{"compound": "a free-standing (010) film of 6 cation layers cut from polar orthorhombic (Pca21) Hf0.5Zr0.5O2", "system": "polar axis c, Hf and Zr in alternate planes, with 1 × (O added as a peroxide) on each face per 27 Å² cell", "method": "r²SCAN+rVV10", "remark": "not checked against measurements", "mean bond length of peroxide O bound to 2 cations (at the face with the higher vacuum level) [Å]": 2.22, "mean Bader charge of peroxide O bound to 2 cations (at the face with the higher vacuum level) [e]": -0.68}
{"compound": "amorphous phase of InGaZnO₄ (270 K/ps quench)", "system": "Zn atom (with a share of the trapped electrons; neighbours O at 2.02, 2.04 and 2.19 Å; nearest metal Ga at 2.64 Å; 1.73 Å from the defect) at an O vacancy (charge 0; the missing O was bonded to 1 In, 2 Ga and 1 Zn; nearest metals Ga at 1.5 Å, Zn at 1.7 Å, Ga at 2.4 Å, In at 2.5 Å and In at 3.5 Å)", "method": "HSE06 ΔSCF on r²SCAN geometries", "remark": "not checked against measurements; a learned potential made the glass", "zinc 2p core-level binding energy minus its mean value in the film without defects [eV]": 0.01}
{"compound": "AlMe2Cl/Si(110):H with one H on every top Si atom", "system": "non-dissociative adsorption, θ = 0.80 nm⁻²", "method": "rev-vdW-DF2//r²SCAN+rVV10", "remark": "not checked against measurements; counts from the monomer, though the vapour can be largely dimers", "adsorption energy, defined as E(adsorbate/surface) − E(surface) − E(free adsorbate) [eV]": -0.48}
{"compound": "amorphous SiO₂ surface bearing 4.1 OH groups per nm²", "system": "reaction Mo(CO)6 → Mo(CO)5* + CO at a full inhibitor layer of butylphosphonic acid (bound by BuPO3H2 + OH* → PC4H10O3* + H2O; 3.4 per nm²), less one molecule per cell,, surface cell area 1.45 nm², p = 10 Pa", "method": "transition-state theory on rev-vdW-DF2//r²SCAN+rVV10", "remark": "not checked against measurements; from a constrained structure, not a true saddle; one patch of a glass that a learned potential made; the slab has a lower form; with estimated vibrations", "base-10 logarithm of the unimolecular rate constant from the adsorbed state in s⁻¹ at 250 °C": -12.0}